Simulation summary

crystal	space group	case	functional	remark	result	observed
Co8 N1(111)	Fm-3m, #225	4.1 Å thick film	HISS	doubtful: the run may have ended in a false, metastable or unconverged electronic or spin state	net spin moment 1.71 μ_B/atom	-
Au1 Gd1 Sn1(10-10)	P6_3mc, #186	4.0 Å thick film	r²SCAN+SOC	doubtful: it includes the strain energy of another functional's geometry	surface formation energy 1.20 J m⁻²	-
Co1 Nb1 Te2	P3m1, #156	-	DFT (LDA)	-	calculated largest eigenvalue gap in the neighborhood of the Fermi level 0.498 eV; calculated occupied-unoccupied gap 0.498 eV	-
Al1 Ga1 Se3	C2/m, #12	2D form, 1 ML	rev-vdW-DF2	-	valence band maximum below the vacuum level 6.27 eV	-
Cu1 O3 Si1	Pmma, #51	chromium substitutional on copper (CrCu), 1-in-6 replacement	r²SCAN+rVV10	not the ground state	energy of substitution -2.03 eV	-
In2GaPSb2	I-4m2	-	hybrid DFT (HSE06)	-	average electron effective mass 0.03 m0	-
Mo2 Ni1 Ti3	P4/mmm, #123	neutral vacancy on the titanium sublattice (VTi) (8-fold site), 24-atom cell, μ_i = μ_i(pure element)	r²SCAN+rVV10	-	energy of formation 4.05 eV	-
Al5 As5 In2 P2	Cm, #8	neutral phosphorus on the indium site (PIn) (next to 4 As), 42-atom cell, μ_i = μ_i(pure element)	DFT (PBEsol)	-	energy of formation 1.84 eV	-
TaPt3Ni	C2/c	(001) surface, 4.4 Å film	HSE12s	doubtful: it includes the strain energy of another functional's geometry	surface formation energy 2.02 J m⁻²	-
rhombohedral MoS2	-	-	rev-vdW-DF2	-	average electron effective mass 0.64 m0	MoS2 (P63/mmc): electron mass 0.85 m_e (approximate, electron-doped surface layer, density of order 1e13 cm-2, ARPES)
Al1 Ba3 N3	P6_3/m, #176	neutral vacancy on the barium sublattice (VBa), supercell size: 42 atoms	MS0	doubtful	total spin magnetic moment of the cell 2 μB	-
O5 Sr2 Ti2	P4/mmm, #123	neutral vacancy on the oxygen sublattice (VO) (site 1 of 2), 36-atom cell, μ_i = μ_i(pure element)	DFT (r2SCAN)	-	energy of formation 5.51 eV	-
Al2 Cu5 Ga1(100)	I4/mmm, #139	6.3 Å thick film	hybrid DFT (HSE06)	doubtful	electron work function 4.59 eV	-
ZrSc3Ir6In4	Pm	-	DFT (r2SCAN)	-	V/N 18.6 Å3/atom	-
Ba1 Ni3 Zn2	P6/mmm, #191	neutral vacancy on the barium sublattice (VBa), 36-atom cell, μ_i = μ_i(pure element)	r²SCAN+rVV10	-	energy of formation 1.49 eV	-
Al2 In3 N8 Sc3	P3m1, #156	cobalt substitutional on aluminum (CoAl) (site 2 of 2), 1-in-4 replacement	DD-r²SCANH	-	total spin magnetic moment of the cell 4 μB; max. atomic spin moment m_s 2.949 μB	-
Al2 Ga3 In1 Rb4	Cm, #8	-	hybrid DFT (HSE06)	-	E_f -0.09 eV per atom	-
VIrCoGa	F-43m	-	PBEsol+DMFT	-	largest long-lived d-shell local moment in the paramagnetic state 1.302 μB; maximum equal-time d-shell moment 1.837 μB	-
Al1 Ca1 Cu2	P6_3/mmc, #194	-	DFT (LDA)	doubtful	DOS within ~0.4 eV of E_F 0.461 states/eV per atom	-
Au1 Ga3 Ge2 La3(10-10)	P-62m, #189	6.3 Å thick film	r²SCAN+D3(BJ)-ATM+SOC	-	calculated E_gap 0.00 eV	-
Mg1 S4 Te1 Zn4(11-20)	R3m, #160	5.9 Å thick film	DFT (r2SCAN)	-	electron affinity 3.15 eV	-
Ti2V5W5	P3m1	Ta substituting for V (next to 2 Ti, 3 V and 9 W), 1 in 15	vdW-DF3-opt1	-	DOS within ~0.4 eV of E_F 1.201 states/eV per atom	-
Ag2 Ba4 Pt1	P-1, #2	neutral vacancy on the silver sublattice (VAg), supercell size: 35 atoms	HSE12s	-	DOS within ~0.4 eV of E_F 0.565 states/eV per atom	-
MnFe2Al	I4/mmm	Ru substituting for Fe, 1 in 16	MS1	doubtful: the cells may be in different spin or electronic states, so their differences needn't come from the stated change	max. atomic spin moment m_s 2.187 μB	-
La3TiPd12	P4/mmm	neutral Pd vacancy (site 3 of 5), 32-atom cell, from the pure elements	PET-MAD-S 1.6 (machine-learned potential)	-	energy of formation 1.43 eV	-
Ba1 Cu1 Sc1 Te3(110)	P2_1/m, #11	7.6 Å thick film	hybrid DFT (HSE06)	-	mean NN distance 2.805 angstrom; film thickness t from the outermost nuclear positions 7.275 angstrom; minimum distance between any two atoms 2.550 angstrom	-
Al3 In4 P5 Sb2	Cm, #8	-	DD-RSH-CAM	-	calculated largest eigenvalue gap in the neighborhood of the Fermi level 1.178 eV; calculated occupied-unoccupied gap 1.178 eV	-
Mo1 S1 Se5 Sn1 W1	Cm, #8	-	DFT (LDA)	-	DOS within ~0.4 eV of E_F 0.289 states/eV per atom	-
In1 Zn1 Zr4	C2/m, #12	-	PET-OMAD-S (machine-learned potential)	-	V/N 20.7 Å3/atom	-
Al1 Cu2 Rh2 Ti3	Pmm2, #25	-	mBEEF	-	DOS within ~0.4 eV of E_F 0.844 states/eV per atom	-
TiSn3S6Se2	R-3m	Te substituting for Se, 1 in 4	DFT (PBEsol)	-	photon energy at which the absorption coefficient reaches 10 μm⁻¹ 0.974 eV; optical reflectance for 589 nm light 33.99 %; n(589 nm) 3.208; k at 589 nm 1.317; n(193 nm) 1.673; k at 193 nm 2.219	-
Ca1 O6 Pd2 Sr1	Amm2, #38	-	DFT (r2SCAN)	-	bulk modulus B_0 156 GPa	-